DFT results

Calculations on O on the P site (O_{P}) in zinc-blende GaP (charge 0, spin 1/2, about C3v symmetry, nucleus: P with 4 Ga at 2.35 to 2.36 Å, 2.36 Å from the atom with the most spin, mean of 3 alike) with DD-PBE0 on HSE06 geometries yield a spin density integrated over the atom's Voronoi cell of 0.051 electrons.
Calculations on the cleavage of the Nb–O bond by H₃PO₄ in water for the NbO(OH)₂-ONbO(OH)₂ cluster model of Nb₂O₅ (with 3 extra explicit water molecules and 1 M etchant, route where the new group first attaches to the metal) with ωB97M-V/SMD//B3LYP-D4 (remark: this method missed its lab check; includes the metal's uptake of water; the metal may hold too few waters; forms with a further bridge, which can be much lower, were left out) yield a ΔGPC relative to isolated reactants (T = 25 °C) of -5.2 kJ mol⁻¹.
Calculations on gaseous SeCl with PBE0-D3(BJ) yield a dipole moment of 0.67 D, an E(HOMO) of -6.81 eV, a calculated HOMO-LUMO separation of 2.36 eV, an E_ZPE of 2.7 kJ mol⁻¹, a standard molar entropy S°_m(298 K) of 245 J/(mol K) and a harmonic wavenumber of the strongest infrared band of 455 1/cm.
Calculations on Ti(CH3CH(CH2)CH3)I3 adsorbed on Al-terminated γ-TiAl(110) with rev-vdW-DF2 (remark: this method missed its lab check) yield a ΔE_form (ref. Ti(s), CH₄(g), HI(g), H₂(g)) of -3.17 eV.
Calculations on wurtzite-structure ZnO containing 25 at.% sodium and 25 at.% gallium relative to total cations (fully relaxed Zn₂₄Na₁₂Ga₁₂O₄₈ supercell, one special quasi-random structure) with r2SCAN+rVV10 (remark: not checked against measurements; the gap is narrow, which makes responses unsure) yield a piezoelectric coupling coefficient kt^2 of 11.1 %.
Calculations on interstitial Au (Auᵢ) diffusion in m-HfO₂ (path: the lowest for long-range travel, charge +3) with r2SCAN (remark: a rival form or path lies close; not checked against measurements) yield an activation volume for migration (positive when the barrier increases with pressure) of 5.3 Å³, a rate of change of the diffusion barrier with equibiaxial tensile strain in the (001) plane of -60 meV/% and a change in migration barrier per unit tensile strain, uniaxial stress along [100] of 97 meV/%.
With r2SCAN+rVV10 + SOC, we obtain for Ni on Mo's site in free-standing monolayer 2H-MoS2 (remark: such values missed their lab check) an ε(2−/−) − Ev of 2.18 eV, an Ec − ε(2−/−) of -0.45 eV and an ε(-1/-2) vs. vacuum of -3.94 eV.
With r2SCAN on r2SCAN+rVV10 geometries, we obtain for a C atom (bonded to O and S, and to Ir of the surface) of intact adsorbed COS on 0.25 ML O(fcc)/Ir(111)-(2×2) (surface coverage 0.98 nm⁻²) (remark: at best metastable, as a reacted form is lower) an initial-state Bader charge of C (no core hole) of 0.87 e, a net Bader charge of the core-ionized carbon atom, core-hole charge included of 0.05 e and a Bader electrons gained by the adsorbate upon core-hole creation (overestimates the charge transfer) of 0.97.
With HSE06-D3//r2SCAN+rVV10, we obtain for GeH₄(ads) on a-SiO₂, Si-CH₃ site density 4.1 /nm² (adsorbed without dissociation, 0.69/nm²) (remark: not checked against measurements; one small patch, and a learned potential made the glass) an E_slab+ads − E_slab − E_ads,free of -0.41 eV.
Calculations on the gas-phase reaction CH3CH2NHCH3 → CH3NHCH2 + CH3 with r2SCAN-D4//PBE0-D3(BJ) yield an enthalpy change for the reaction at 298 K of 308.1 kJ mol⁻¹.
Calculations on the initial uptake of tricarbonyl(trimethylenemethane)ruthenium after the inhibitor aniline (100 Pa; a full layer wherever it stays) on bare Ru(0001) against SiOCH (modelled by methylated amorphous SiO₂ with 2.8 Si-CH₃ and 1.4 OH per nm²) (p_precursor = 10 Pa) with transition-state theory on rev-vdW-DF2//r2SCAN+rVV10 (no better than guessing on published processes) (remark: this method missed its lab check on sticking probabilities; first steps on ideal surfaces, not a film's selectivity; one patch of a glass that a learned potential made; the limits are for a further step that takes 1 s or no time; the slab may have a lower form; this approach missed its lab check on selectivity; uptake on Ru(0001) may be too high; uptake on SiOCH is rough) yield a lower bound on log10(r_uptake on Ru(0001) / r_uptake on SiOCH) at 250 °C of 9.9, a lower bound on log10(r_uptake on Ru(0001) / r_uptake on SiOCH) at 350 °C of 9.0, an upper limit of log10(R_Ru(0001)/R_SiOCH) for uptake at 250 °C of 12.3 and an upper limit of log10(R_Ru(0001)/R_SiOCH) for uptake at 350 °C of 13.1.
With HSE06 on r2SCAN geometries, we obtain for an O atom (bonded to 3 In and 1 Zn; 3.06 Å from the defect) at an O vacancy (charge 0; the missing O was bonded to 1 In, 1 Ga and 1 Zn; nearest metals Zn at 1.3 Å, Ga at 2.0 Å, In at 2.4 Å, Ga at 3.2 Å and Ga at 3.5 Å) in melt-quenched amorphous InGaZnO₄ (quench rate 270 K/ps) (remark: such values missed their lab check; a learned potential made the glass) a ¹⁷O QCC (C_Q) of 2.08 MHz.
With r2SCAN+rVV10, we obtain for the reaction Si-O + NH3 → Si-NH2 + H-O of one molecule with one Si-O bond in methyl-terminated OSG (SiCOH) with Me/Si = 1.0 (Si₂₂C₂₂O₃₃H₆₆ cell) (one representative Si–O–Si bridge (angle 148°, bond to be broken 1.63 Å), attacked Si linked to 3 O and 1 C, leaving O to 2 Si, molecule alongside but not yet reacted) (remark: the glass is a bond-switching model) a net charge on the attacked Si by Bader partitioning of 3.15 e, a QTAIM charge of the leaving O atom of -1.65 e, a net Bader charge on the reacting molecule's N of -1.19 e and a QTAIM charge of the transferred H atom of 0.42 e.
With ωB97M-V//ωB97X-D3(BJ), we obtain for gaseous CF3CHO (name: trifluoroacetaldehyde) an E(cation//cation) − E(cation//neutral) of -0.43 eV.
With PBEsol on r2SCAN geometries, we obtain for W migration by the vacancy mechanism in MoSi2 (I4/mmm) (on Mo's site, paired with a vacancy of Mo) (remark: not checked against measurements; may not be converged with the cell's size; a structure wasn't relaxed in its final electronic state) a solute–vacancy binding enthalpy at 0 K (positive when the pair is bound) of 0.03 eV.
With r2SCAN-D4//ωB97X-D3(BJ), we obtain for the exchange reaction MoO₂I₂(g) + SiH(CH₃)₃(g) → MoH(O)₂I(g) + SiI(CH₃)₃(g) (remark: not checked against measurements) a molar reaction enthalpy ΔrH at T = 298 K of 43.0 kJ mol⁻¹.